At the PBEsol level, GaNbO4 (P2/c) (remark: doubtful) shows a harmonic mean of the directional hole effective masses of 2.086 m_e. At the rev-vdW-DF2 level, a 2D sheet of SiAsS (P-1) (number of layers: 2) shows a harmonic mean of the directional hole effective masses of 3.429 m_e. According to PBEsol, CdSnZnO3 (P21/m) (remark: doubtful) has a harmonic mean of the directional hole effective masses of 1.020 m_e. At the BEEF-vdW level, HfSn2S4Se2 (C2/m) (remark: doubtful) shows a harmonic mean of the directional hole effective masses of 0.386 m_e. According to r²SCAN+rVV10, Fr2NaAgS2 (C2/m) has a harmonic mean of the directional hole effective masses of 1.225 m_e. According to PBEsol, In2Al2BAs2P3 (Cm) (remark: doubtful) has a harmonic mean of the directional hole effective masses of 0.339 m_e. At the PBEsol level, KLi2AgI4 (Aem2) (remark: doubtful) shows a harmonic mean of the directional hole effective masses of 2.378 m_e. At the r²SCAN+SOC level, CsRb2MgBr5 (Immm) (remark: doubtful) shows a harmonic mean of the directional hole effective masses of 2.299 m_e. At the r2SCAN level, Li3VS3Se (R3m) (remark: doubtful) shows a harmonic mean of the directional hole effective masses of 1.872 m_e. According to rev-vdW-DF2, NiSe4S2F2 (Cm) has a harmonic mean of the directional hole effective masses of 0.857 m_e and a ΔE_mix vs. P-1 NiS6F2 and P-1 NiSe6F2 of 10.43 meV atom⁻¹. At the r2SCAN level, Cs3K2RbS6 (Imm2) (remark: doubtful) shows a harmonic mean of the directional hole effective masses of 2.519 m_e. At the MS1 level, Cs2MgBr2Cl2 (I4/mmm) shows a harmonic mean of the directional hole effective masses of 2.171 m_e and a ΔE_mix vs. I4/mmm Cs2MgCl4 and I4/mmm Cs2MgBr4 of -10.92 meV atom⁻¹. At the PBEsol level, Ga4BNP4 (Cm) shows a harmonic mean of the directional hole effective masses of 0.236 m_e. At the r2SCAN level, Al5Ga3As6Sb2 (Cm) shows a harmonic mean of the directional hole effective masses of 0.234 m_e and a ΔE_mix vs. Pm Ga4As3Sb and Pm Al4As3Sb of 7.864 meV atom⁻¹. At the r2SCAN level, CsInBr2 (C2/c) shows a harmonic mean of the directional hole effective masses of 0.795 m_e. At the r²SCAN+D3(BJ) level, HfTiSnS6 (Cm) shows a harmonic mean of the directional hole effective masses of 0.901 m_e. At the r²SCAN+D3(BJ) level, In3GaTe2Se2 (Pm) shows a harmonic mean of the directional hole effective masses of 0.209 m_e and a ΔE_mix vs. R3m In3GaSe4 and R3m In3GaTe4 of 10.28 meV atom⁻¹. At the PBEsol level, Mg2AgAlS4 (I-42m) shows a harmonic mean of the directional hole effective masses of 1.796 m_e, a VRH shear modulus G of 19.46 GPa, a Young's modulus (Voigt–Reuss–Hill average) of 53.05 GPa, a C11 of 81.39 GPa and a C12 of 58.11 GPa. At the LDA level, Ga4AlP3As2 (R3m) shows a harmonic mean of the directional hole effective masses of 0.153 m_e. At the PBEsol level, BaSn2Te3 (C2/c) shows a harmonic mean of the directional hole effective masses of 0.165 m_e, a VRH shear modulus G of 12.86 GPa, a Young's modulus (Voigt–Reuss–Hill average) of 33.72 GPa, a Poisson's ratio from the Hill-averaged bulk and shear moduli of 0.312 and a speed of sound (longitudinal, polycrystalline) of 2.803 km/s. According to SCAN+rVV10, In2GaP2As (Cm) has a harmonic mean of the directional hole effective masses of 0.124 m_e. At the r²SCAN+rVV10 level, a 2D sheet of CdI2-type SiS2 (number of layers: 3) shows a harmonic mean of the directional hole effective masses of 0.339 m_e. According to PBEsol, Ba8Zn3HgAs2P6 (P1) (remark: doubtful: the gap is so narrow that the bands may be inverted) has a harmonic mean of the directional hole effective masses of 0.244 m_e. At the PBEsol level, CsRbNa2Zn2S4 (C2) shows a harmonic mean of the directional hole effective masses of 0.785 m_e and a ΔE_mix vs. C2/c CsNaZnS2 and C2/c RbNaZnS2 of 2.177 meV atom⁻¹. At the PBEsol level, MgBiO3 (R-3) shows a harmonic mean of the directional hole effective masses of 1.663 m_e, a VRH shear modulus G of 66.12 GPa, a Young's modulus (Voigt–Reuss–Hill average) of 168.5 GPa, a C11 of 223.1 GPa and a C12 of 85.71 GPa. According to r2SCAN, Sn2SiSe2S2 (Cm) (remark: doubtful) has a harmonic mean of the directional hole effective masses of 0.320 m_e. At the r2SCAN level, Pb3CdSeTe3 (Cm) shows a harmonic mean of the directional hole effective masses of 0.271 m_e. According to r2SCAN, Cs6RbKAu4P4 (Cm) has a harmonic mean of the directional hole effective masses of 1.129 m_e and a ΔE_mix vs. Pm Cs3KAu2P2 and Pm Cs3RbAu2P2 of -0.263 meV atom⁻¹. At the OFR2 level, HfSiO4 (I41/amd) shows a harmonic mean of the directional hole effective masses of 2.353 m_e. According to r²SCAN+D3(BJ), a 2D sheet of ordered HfS0.5Se1.5 (P2/m) (number of layers: 1) has a harmonic mean of the directional hole effective masses of 0.208 m_e. At the PBEsol level, wurtz-stannite AgCd2GaSe4 (Pmn21) shows a harmonic mean of the directional hole effective masses of 0.149 m_e. According to r2SCAN, SrMg2Sb2O8 (P-3) (remark: doubtful) has a harmonic mean of the directional hole effective masses of 6.301 m_e.